Simulation summary

Calculations on the reaction CuCl(PMe3)* → CuCl(PMe3)(g) at the added Cu atom (originally bonded to 3 Cu) on (111) surface of copper with one adatom (A = 1.37 nm² per surface cell) with r2SCAN+rVV10 (remark: not checked against measurements) yield a ΔE_des of the etch product of 2.12 eV.
With LAK on r2SCAN geometries, we obtain for an In atom (neighbours O at 2.07, 2.13, 2.16, 2.17 and 2.22 Å; nearest metal Ga at 2.97 Å; 5.39 Å from the defect) at an O vacancy holding one H (charge 0; as H on metal; the missing O was bonded to 2 Ga and 1 Zn; nearest metals Zn at 1.4 Å, Ga at 1.9 Å, Ga at 2.3 Å, Zn at 3.1 Å and Zn at 3.7 Å) in amorphous In-Ga-Zn-O (In:Ga:Zn = 1:3:2) (remark: a learned potential made the glass; this form is never the stable one in HSE06) an atomic s spin population ρ_s in the PAW sphere of 0.001 electrons, a p-projected spin density integrated over the atomic PAW sphere of 0.001 electrons and a d spin density integrated over the atom's PAW sphere of 0.001 electrons.
Calculations on a Ga atom (bonded to 4 O; 3.03 Å from the defect) at interstitial H (charge +1; as a hydroxyl; nearest metals Ga at 2.3 Å, In at 2.5 Å, Ga at 2.5 Å, Zn at 2.6 Å and Ga at 2.7 Å) in melt-quenched amorphous InGaZnO4 (quench rate 270 K/ps) with r2SCAN (remark: such values missed their lab check; a learned potential made the glass) yield a C_Q(⁷¹Ga) of -25.0 MHz and an electric-field-gradient (EFG) asymmetry η of 0.30.
Calculations on the H–N complex (H_i–N_O) in sinoite (disilicon dinitride oxide) (charge -1, spin 1/2, about Cs symmetry, nucleus: O with 2 Si at 1.62 Å, 3.44 Å from the atom with the most spin) with PBEsol on HSE06 geometries (remark: this charge is never the stable one) yield an isotropic ¹⁷O hyperfine constant A_iso of -30.0 MHz, an A_dip(¹⁷O) (A∥ = A_iso + 2A_dip) of -3.50 MHz, an electric quadrupole interaction constant eQV_zz/h of O-17 of -5.01 MHz and a net unpaired spin inside the atomic Voronoi polyhedron of 0.064 electrons.
Calculations on the etch step CF4(g) → CF3 (on 1 O) + F (on 1 Hf) (CF4 breaking its C-F bond) on bare a-HfO2 (A = 1.19 nm² per surface cell) with ωB97M-V//r2SCAN+rVV10 (remark: not checked against measurements; one patch of a glass that a learned potential made) yield an initial-state adsorption energy E_ads (negative values indicate binding) of -0.48 eV and a ΔE from the separated reactants to the product of -2.15 eV.
Calculations on a surface Si atom (bonded to 3 Si, and to Hf of the adsorbate; 1.1 Å below the adsorbate-free surface's top heavy atom) beside reacted HfCl4 (split into Cl3Hf (on Si) and Cl (on Si)) on bare Si(111), with adatoms and rest atoms (2×2) (coverage 0.65 per nm²) with r2SCAN ΔSCF on r2SCAN+rVV10 geometries (remark: its lab check passed, but had no case like this; the real surface's full reconstruction is left out; other products may be lower) yield a Si 2p3/2 core-level binding energy (CLBE, from the surface's pre-adsorption vacuum level, aligned to one measured peak) of 103.86 eV, a binding energy offset of the silicon 2p3/2 photoemission peak from the substrate's own peak of -0.22 eV, a ΔBE_initial(Si 2p3/2) vs. substrate peak of -0.15 eV and a final-state relaxation term in BE(Si 2p3/2) − BE(substrate Si 2p3/2) of -0.07 eV.
Calculations on the initial uptake of MoCl5 after the inhibitor p-toluidine (100 Pa; a full layer wherever it stays) on bare W(110) surface versus an amorphous Si3N4 surface with 4.3 NH2 per nm² and 4.3 NH per nm² (10 Pa precursor partial pressure) with transition-state theory on rev-vdW-DF2//r2SCAN+rVV10 (no better than guessing on published processes) (remark: this method missed its lab check on sticking probabilities; first steps on ideal surfaces, not a film's selectivity; one patch of a glass that a learned potential made; the slab has a lower form; this approach missed its lab check on selectivity; uptake on Si3N4 may be too high; uptake on W(110) may be too high) yield a decadic logarithm of the uptake rate ratio r(W(110))/r(Si3N4) at 250 °C of 0.0 and a decadic logarithm of the uptake rate ratio r(W(110))/r(Si3N4) at 400 °C of 0.5.
With transition-state theory on r2SCAN+rVV10, we obtain for the reaction MoCl5 → MoCl4* + Cl* at a full inhibitor layer of C6H6 (bound by C6H6 → C6H5* + ½ H2; 2.7 per nm²) on bare tungsten(110) (supercell area 1.48 nm², p_gas = 10 Pa) (remark: not checked against measurements; each molecule is taken to wait as the bound ion; from a constrained structure, not a true saddle; the adsorbed precursor is ionized, so this holds only at about one per cell; the inhibitors move aside, over an unknown barrier; the product can fall back, so it assumes a further step that takes 1 s; the rate leaves out the wait in a deeper state, so may be far too fast; the top may be a constrained point on the way into the layer; with estimated vibrations) a log10(r_net / s⁻¹) per site at 250 °C, competing reactions neglected of 2.3, a log10(r_net / s⁻¹) per site at 400 °C, competing reactions neglected of 1.3 and a log10(r_net / s⁻¹) per site at 550 °C, competing reactions neglected of -1.2.